Computed values

We ran DFT-r2SCAN on tetragonal Ba4CaO15Zr5 [P4/mmm, no. 123] and found that its bulk elastic modulus is 164 GPa.
When Y5Pt2 [C2/c] is calculated with DFT-r2SCAN, the bulk elastic modulus is 64 GPa.
We ran DFT-r2SCAN on tetragonal Nb5Te4 [I4/m, no. 87] and found that its bulk elastic modulus is 82 GPa.
We ran DFT-r2SCAN on tetragonal ordered Mg1.5Hg0.5Au [P4/mmm, no. 123] and found that its bulk elastic modulus is 76 GPa.
We ran DFT-r2SCAN on tetragonal CdMg30O32Zn [P4/mmm, no. 123] and found that its bulk elastic modulus is 167 GPa.
When ThAl4C4 [I4/m] is calculated with DFT-r2SCAN, the bulk elastic modulus is 172 GPa.
We ran DFT-r2SCAN on rhombohedral Fe3NiSi [R3m, no. 160] and found that its bulk elastic modulus is 185 GPa.
When hexagonal N2SnTi3 [P63/mmc, no. 194] is calculated with DFT-PBEsol, the bulk elastic modulus is 182 GPa.
We ran r2SCAN+rVV10 on monoclinic Ag2GaInO4 [P2/m, no. 10] and found that its bulk elastic modulus is 146 GPa.
When rhombohedral HfNOTb [R3m, no. 160] is calculated with DFT-r2SCAN, the bulk elastic modulus is 190 GPa.
When hexagonal S4Ta3 [P63/m, no. 176] is calculated with DFT-r2SCAN, the bulk elastic modulus is 103 GPa.
We ran DFT-r2SCAN on CoPd6Cu [Fm-3m] and found that its bulk elastic modulus is 175 GPa.